Task: estimate the r2SCAN+rVV10 on r2SCAN geometries result for the recoil ejection of HfF from the surface of HfO$_{2}$(-111) in its monoclinic phase, terminated by 2.3 terminal and 2.3 bridging OH per square nanometre, with OH then replaced by F at a density of 3.1 per square nanometre (HfF kicked as a unit along the outward surface normal, shared ligands included, bound by 6 Hf-O and 1 F-Hf bonds, Hf 2.01 Å below the topmost atom, 1.31 nm² supercell, T = 0 K) (remark: not checked against measurements).
Answer: frozen-fragment dissociation energy for loss of neutral HfF 24.23 eV